Computed values

When substitutional C on the N site neighboring a N vacancy in beta-Si<sub>3</sub>N<sub>4</sub> (charge +1, spin 1/2, on the N site with 3 Si at a mean 1.74 Å and the N site with 3 Si at a mean 1.74 Å, about C1 symmetry, nucleus: Si with 3 N at 1.73 to 1.75 Å and 1 C at 1.82 Å, 1.82 Å from the atom with the most spin) is calculated with r2SCAN on HSE06 geometries (remark: this charge is never the stable one; the isotropic part lacks core polarization), the ²⁹Si a<sub>iso</sub> is 35.7 MHz and the ²⁹Si anisotropic hyperfine parameter b (with A∥ = a + 2b) is -1.09 MHz.
When the reaction SiH2Cl* → SiH* + HCl(g) (elimination from an adsorbed fragment; the group's Cl leaves with one of its own H atoms) at the two atoms of one dimer (Si-SiH2Cl and Si-H) on otherwise H-terminated Si(001)-(2×1) (surface supercell of 2.36 nm²) is calculated with rev-vdW-DF2//r2SCAN+rVV10 (remark: not checked against measurements), the activation barrier relative to the start of the reaction pathway is 2.66 eV and the backward barrier from the adsorbed products is 0.23 eV.
When Pca2₁ ZrO<sub>2</sub> with 6.25% Y on cation sites, compensated by vacancies on 1.56% of O sites ((111) epitaxial film, biaxial strain of -3%, alloy modelled by one Zr<sub>30</sub>Y<sub>2</sub>O<sub>63</sub> SQS, spatially uniform switching where the spacer layers turn polar and the polar layers turn into spacers) is calculated with r2SCAN+rVV10, the saddle-point volume per cation site is 33.37 Å3 and the computed bandgap (at the transition state) is 3.90 eV.
When one He atom on free-standing pristine monolayer 1T-PtSe2 is calculated with rev-vdW-DF2 on r2SCAN+rVV10 geometries (remark: r2SCAN+rVV10 missed its lab check on the few such cases measured; bonds of the sheet break open; partly strain, at r2SCAN+rVV10's lattice constant), the permeation transition-state energy relative to the gas phase is 4.03 eV and the translocation barrier measured from the physisorption minimum is 4.05 eV.
We ran LAK + Boltzmann transport with a constant mean free path on Ta<sub>3</sub>Ga<sub>2</sub> (P4/mbm) (r2SCAN-optimized geometry) (remark: not checked against measurements) and found that its orbital magnetoresistance with the field perpendicular to the current (three-axis average, field × mean free path = 100 T nm) is 1.2 %, its orbital magnetoresistance with the field perpendicular to the current (three-axis average, field × mean free path = 1000 T nm) is 36 %, its longitudinal orbital magnetoresistance Δρ/ρ at Bℓ = 100 T nm, averaged over three axes is 0.30 % and its longitudinal orbital magnetoresistance Δρ/ρ at Bℓ = 1000 T nm, averaged over three axes is 6.9 %.
When one NH3 molecule in compacted amorphous SiO<sub>2</sub> (at the bottleneck of one simulation cell, within a ring of 11 Si and 11 O, centered 2.13 Å from the nearest atom of the unperturbed glass, shortest contact H···O 1.93 Å) is calculated with transition-state theory on r2SCAN+rVV10 (remark: not checked against measurements; the glass is a bond-switching model; may hold only below about 10^5 Pa; a lower path may be missing; uncertain by an order of magnitude or more; a real film may be far more permeable), the log₁₀[P/(mol m⁻¹ s⁻¹ Pa⁻¹)] (that cell, dilute gas, 25 °C) is -29.0.
When C in an interstitial position in W (Im-3m) (C in its ground-state site, adjacent to 6 W, carbon reference state: diamond) is calculated with r2SCAN (remark: this method missed its lab check on heats of solution), the dissolution energy neglecting zero-point vibrations is 2.02 eV.
When a C atom (bonded to 3 H and In; one of 2 alike) of intact adsorbed InMe3 on bare Mo(110) (coverage 0.89 per nm²) is calculated with r2SCAN ΔSCF on r2SCAN+rVV10 geometries (remark: not checked against measurements; partly dissociated, with a bond stretched by over 18%; at best metastable, as a reacted form is lower), the work-function-corrected C 1s BE shift (adsorbate-free surface Φ added) relative to C coordinated to 3 H and one In in trimethylindium (TMI) vapor is -1.78 eV, the initial-state part of the C 1s shift (relative to C bonded to 3 H and In in gaseous InMe3, after adding the adsorbate-free surface's work function) is 0.54 eV and the final-state (screening) part of the C 1s shift (relative to C bonded to 3 H and In in gaseous InMe3, after adding the adsorbate-free surface's work function) is -2.32 eV.